r2SCAN predicts that monoclinic Ca<sub>2</sub>InSbO<sub>6</sub> [C2/m] (remark: has imaginary modes) has a frequency of the most unstable phonon mode of -134 cm⁻¹, a maximum phonon frequency of 763 cm⁻¹ and a highest longitudinal-optic mode frequency at the Brillouin zone centre of 763 cm⁻¹. r2SCAN gives tetragonal Ta<sub>2</sub>Se [P4/nmm] a plasma energy ħω_p of 2.7 eV, a root-mean-square Fermi velocity of 0.27 ×10⁶ m/s, an Allen–Dynes logarithmically averaged phonon energy of 11 meV, an Allen–Dynes root-mean-square phonon frequency ω<sub>2</sub> of 13 meV, a λ⟨ω²⟩ of 200 meV² and a phonon energy at which the cumulative electron-phonon coupling λ(ω) reaches half its total of 11 meV. r2SCAN gives monoclinic LaScGe<sub>2</sub>O<sub>7</sub> [C2] a wavenumber of the most intense Raman band of 825 cm⁻¹, an area percentage of the strongest Raman peak of 15, a scattering efficiency of the most intense Raman band of 56 ×10⁻⁹ per cm per sr, a total Raman scattering efficiency S of 370 ×10⁻⁹ per cm per sr and a mean optical dielectric constant of 3.57. r2SCAN predicts that tetragonal FeGa<sub>2</sub>Se<sub>4</sub> [P-42m] (T/K = 300) has a median MFP of heat-carrying phonons of 100 nm, a median v<sub>g</sub> of heat-carrying phonons of 2.1 km/s and a thermal-conductivity-weighted median phonon lifetime of 46 ps. r2SCAN gives La4TiO4Se4 [C2/m] (remark: has imaginary modes) a frequency of the most unstable phonon mode of -112 cm⁻¹, a maximum phonon frequency of 617 cm⁻¹ and a highest longitudinal-optic mode frequency at the Brillouin zone centre of 611 cm⁻¹. r2SCAN gives monoclinic Cu<sub>2</sub>HgSiTeS<sub>3</sub> [Cm] (T/K = 300) an a-axis lattice thermal conductivity of 0.97 W/mK, a LTC along the b-axis of 0.93 W/mK and a lattice thermal conductivity κ<sub>l</sub> in the c direction of 0.78 W/mK. r2SCAN gives orthorhombic Cu<sub>5</sub>Ge [Cmmm] an rms vibrational amplitude of Cu in the a direction at 298 K of 0.087 Å, a square root of the b-axis mean-square displacement of Cu at 298 K of 0.089 Å, a root-mean-square displacement of copper along the c axis at 298 K of 0.087 Å, an rms vibrational amplitude of Ge in the a direction at 298 K of 0.079 Å, a square root of the b-axis mean-square displacement of Ge at 298 K of 0.088 Å and a root-mean-square displacement of germanium along the c axis at 298 K of 0.083 Å. r²SCAN with spin–orbit coupling gives electrons as charge carriers in antifluorite Mg<sub>2</sub>Pb (remark: The undoped crystal's own electrons and holes change the coefficient by 10 μV/K or more up to 10²⁰ per cm³ at 300 K, up to 10²⁰ at 600 K and up to 10²⁰ at 900 K, and the second set's often at heavier doping and lower temperature too. Those values hang on the overlap, and on giving electrons and holes the same relaxation time. r2SCAN can close a real gap. HSE06 gives these bands no gap) a highest power factor normalised by the relaxation time at 300 K of 19 ×10¹⁰ W/(m K² s), a highest power factor normalised by the relaxation time at 600 K of 68 ×10¹⁰ W/(m K² s) and a highest power factor normalised by the relaxation time at 900 K of 130 ×10¹⁰ W/(m K² s). r2SCAN gives BiAlF6 [R-3] an ε<sub>inf</sub> of 2.41, a phonon contribution to the static permittivity of 6.57, an index of refraction of 1.55, an optical birefringence of 0.006, a below-gap reflectance of 0.047 and a high-frequency polarizability α<sub>∞</sub> of 8.46 Å³ per formula unit. r2SCAN gives rhombohedral KPt<sub>2</sub>S<sub>3</sub> [R-3m] (T/K = 300) a frequency below which phonons contribute 50% of κ<sub>L</sub> of 38 cm⁻¹ and a frequency below which phonons contribute 90% of κ<sub>L</sub> of 158 cm⁻¹. r²SCAN and r²SCAN+rVV10 predicts that Sr2CdAs2 [Cmc21] has an ω<sub>LO</sub>,max of 213 cm⁻¹. r²SCAN+U gives tetragonal SrLaCrO<sub>4</sub> [I4mm] a first moment of the normalized strontium partial phonon density of states of 148 cm⁻¹, a first moment of the normalized lanthanum partial phonon density of states of 134 cm⁻¹, a first moment of the normalized chromium partial phonon density of states of 334 cm⁻¹ and a first moment of the normalized oxygen partial phonon density of states of 384 cm⁻¹.